Rb$_{3}$Bi$_{2}$ScSe$_{6}$ (space group C2/m, monoclinic) was studied in r²SCAN shifted to the HSE06 gap + SOC, where its refractive index at 589 nm normal to the ab plane equals 3.20, its index of refraction along a at a wavelength of 589 nm equals 4.73 and its b-axis refractive index at 589 nm equals 4.75.
Within r²SCAN+rVV10 shifted to the HSE06 gap, C$_{14}$H$_{13}$Cl$_{2}$NO$_{2}$S (space group P-1, triclinic) is found to have a principal index of refraction at λ = 589 nm with vibration direction 32° from c of 1.63, an index of refraction at 36° to the b-axis for a wavelength of 589 nm of 1.88 and an index of refraction at 589 nm approximately perpendicular to the bc-plane of 1.98.
Within r²SCAN+rVV10 shifted to the HSE06 gap, RhTeAt (space group C2/m, monoclinic) is found to have a n (λ = 589 nm, E at 4° to a) of 3.00, a b-axis refractive index at 589 nm of 4.06 and a refractive index at 589 nm for light polarized nearly perpendicular to the ab plane of 3.80.
TiMnRbCl6 (space group C2/c) was studied in r²SCAN+U+rVV10 shifted to the HSE06 gap, where its principal index of refraction at λ = 589 nm with vibration direction 24° from c equals 1.73, its n (λ = 589 nm, E at 25° to a) equals 1.75 and its b-axis refractive index at 589 nm equals 1.76.
AuSbSe3 (space group C2/m) was studied in r²SCAN+rVV10 shifted to the HSE06 gap, where its principal index of refraction at λ = 589 nm with vibration direction 6° from c equals 2.14, its b-axis refractive index at 589 nm equals 4.36 and its index of refraction at 589 nm approximately perpendicular to the bc-plane equals 3.86.
TlSrCrF$_{6}$ (space group Imma, orthorhombic) was studied in r²SCAN+U shifted to the HSE06 gap, where its index of refraction along a at a wavelength of 589 nm equals 1.59, its b-axis refractive index at 589 nm equals 1.61 and its c-axis refractive index at 589 nm equals 1.61.
Within r²SCAN+rVV10 shifted to the HSE06 gap, C$_{12}$H$_{12}$N$_{2}$O$_{5}$S (space group P-1, triclinic) is found to have an index of refraction at 50° to the b-axis for a wavelength of 589 nm of 1.56, a n (λ = 589 nm, E at 36° to a) of 2.02 and a principal index of refraction at λ = 589 nm with vibration direction 43° from c of 2.57.
Pd(O$_{2}$)Cl$_{2}$ (space group P-1, triclinic) was studied in r²SCAN+rVV10 shifted to the HSE06 gap, where its index of refraction at 24° to the b-axis for a wavelength of 589 nm equals 1.73, its refractive index at 589 nm for light polarized nearly perpendicular to the ab plane equals 2.00 and its n (λ = 589 nm, E at 3° to a) equals 2.11.
TlHgO(PO$_{4}$) (space group C2/c, monoclinic) was studied in r²SCAN shifted to the HSE06 gap, where its n (λ = 589 nm, E at 13° to a) equals 1.91, its principal index of refraction at λ = 589 nm with vibration direction 11° from c equals 2.02 and its b-axis refractive index at 589 nm equals 2.11.
Ca3Ta2O8 (space group Cmce) was studied in r²SCAN shifted to the HSE06 gap, where its index of refraction along a at a wavelength of 589 nm equals 1.86, its b-axis refractive index at 589 nm equals 1.83 and its c-axis refractive index at 589 nm equals 1.84.
Within r²SCAN+rVV10 shifted to the HSE06 gap, Ca2PbSnCl8 (space group P2/m) is found to have a principal index of refraction at λ = 589 nm with vibration direction 36° from c of 1.92, a n (λ = 589 nm, E at 36° to a) of 1.94 and a b-axis refractive index at 589 nm of 1.96.
Within r²SCAN+U shifted to the HSE06 gap, Fe$_{7}$(PO$_{4}$)$_{6}$ (space group P-1, triclinic) is found to have an index of refraction at 45° to the b-axis for a wavelength of 589 nm of 1.86, a n (λ = 589 nm, E at 30° to a) of 1.91 and an index of refraction at 46° to the b-axis for a wavelength of 589 nm of 1.93.